First-principles data

Task: estimate the spline MEAM (force field) result for Si-III (+1% (110) biaxial strain).
Answer: lowest optical phonon at the zone centre (negative if imaginary) 196.3 cm⁻¹

Task: estimate the HISS result for HfAs [P4/nmm] (remark: doubtful: this method may have relaxed the cell to another structure than the given one).
Answer: lowest optical phonon at the zone centre (negative if imaginary) 37.95 cm⁻¹

Q: What does SevenNet-0 (machine-learned potential) give for Pb3SeO4I2 [Amm2]?
A: The lowest optical phonon at the zone centre (negative if imaginary) is 28.22 cm⁻¹.

Task: estimate the GGA-PBEsol result for CuPtF6 [R-3] (ε_[0001] = +2%, uniaxial).
Answer: lowest optical phonon at the zone centre (negative if imaginary) 117.6 cm⁻¹